formula	space group	system	theory	remark	result
RhCo3Pt	R3m	(11-20) surface, 5.2 Å film	r²SCAN	-	work function 4.60 eV
InSb-IV	Cmcm, no. 63	sulfur-for-antimony substitution (S_Sb) (6-fold site), 1 in every 12 substituted	r²SCAN	-	density of states within about 0.4 eV of the Fermi level 0.382 states/eV per atom
SnS₂	Pa-3, no. 205	-	vdW-DF3-opt1	-	volume 21.2 Å³ per atom
Ta₄Al₅	I4/mmm, no. 139	tin-for-aluminum substitution (Sn_Al) (next to 8 Al and 4 Ta), 1 in every 15 substituted	HSE	-	substitution energy 1.28 eV
Fr3TeSe	P-6	neutral Te-on-Se antisite, 30-atom cell, from the pure elements	r²SCAN	-	formation energy 0.23 eV
CaPbCu₂As₂F₂	Imma, no. 74	-	DFT-LDA	doubtful: it includes the strain energy of another functional's geometry	formation energy -1.38 eV per atom
Ga₃AlN₂P₂	P1, no. 1	neutral aluminum-on-phosphorus antisite defect (Al_P) (site 3 of 4), 32-atom host supercell, chemical potentials taken from the elemental phases	HSE	doubtful	formation energy 2.87 eV
HgGeS	P3m1, no. 156	(11-20) face, 8.9-Å-thick slab	GGA-PBEsol	-	electron affinity 4.37 eV
TaW2Mo	F-43m	(110) surface, 6.7 Å film	rev-vdW-DF2	-	calculated band gap 0.00 eV
RbAlO₂	I-42d, no. 122	(110) face, 11.9-Å-thick slab	r²SCAN	-	surface energy 1.28 J/m²
Na₂NiCrF₇	Imma, no. 74	neutral fluorine vacancy (V_F) (next to 1 Cr and 1 Ni), 44-atom host supercell, chemical potentials taken from the elemental phases	r²SCAN+rVV10	not the ground state; doubtful: it includes the strain energy of another functional's geometry	formation energy 5.57 eV
KNbO₃	P4mm, no. 99	-	r²SCAN	-	calculated widest gap near the Fermi level 1.990 eV; calculated gap between filled and empty levels 1.990 eV